First-principles data

| compound | space group | case | functional | remark | ΔEf [eV/atom] |
|---|---|---|---|---|---|
| PbB2GeO6 | R-3 | - | DFT-PBE | doubtful: it includes the strain energy of another functional's geometry | -1.9 |
| Ir1 Si2 Ti1 | #31 | - | DFT-PBE | - | -0.6 |
| In2B3PSb4 | R3m | - | DFT-PBE | - | 0.2 |
| Cu1 In1 Se2 | - | 2D form | DFT-PBEsol | doubtful: it includes the strain energy of another functional's geometry | -0.2 |
| Cd1 Mg1 S4 Zn2 | #156 | - | MACE-MPA-0 (machine-learned potential) | - | -0.9 |
| As1 B3 N2 | #44 | - | DFT (r2SCAN) | - | -0.3 |
| Mo3 Se2 Te6 W1 | #156 | - | rev-vdW-DF2 | - | -0.3 |
| Pb1 Sn9 | #5 | - | DFT (r2SCAN) | - | 0.1 |
| CsRbSn2Cl6 | P4/mmm | - | DFT-PBEsol | - | -1.5 |
| WMn | R-3m | - | DFT-PBEsol | not the ground state | 0.4 |
| Fe4 Ru1 | #69 | - | MACE-MPA-0 (machine-learned potential) | - | 0.1 |
| Al2 Nb1 O8 Ta1 | #71 | - | r2SCAN+rVV10 | doubtful: it includes the strain energy of another functional's geometry | -3.1 |
| Cd4 K1 P3 | #166 | - | DFT (LDA) | - | -0.2 |
| ZnSiN2 | P-6m2 | - | PBE+D4 | - | 0.3 |
| S3 Se1 Sn2 | #6 | - | vdW-DF2 | - | -0.5 |
| Lu1 O3 Sc1 | #167 | - | DFT (r2SCAN) | - | -3.6 |